Simulation summary

* RbCu$_{3}$S$_{2}$ in #12: PBEsol ⟨d⟩ from the Rb site to its 17 NNs 3.570 Å